Formula	Symmetry	System	Functional	Remark	Defect formation energy [eV]
LaK<sub>2</sub>O<sub>6</sub>I	Fm-3m	neutral O vacancy, 40-atom cell, from the pure elements	r2SCAN meta-GGA	-	2.60
GaRh<sub>3</sub>Sc<sub>2</sub>	P-3m1	neutral Sc vacancy (site 1 of 3), 36-atom cell, from the pure elements	HSE06 hybrid DFT	doubtful: it includes the strain energy of another functional's geometry	4.02
ZnHgCd<sub>4</sub>S<sub>6</sub>	P3m1	neutral Li interstitial defect, 36-atom cell, from the pure elements	WC	doubtful: it includes the strain energy of another functional's geometry	-0.65
Pd<sub>12</sub>W	Im-3	neutral C interstitial defect, 26-atom cell, W-rich	OFR2	doubtful: it includes the strain energy of another functional's geometry	0.69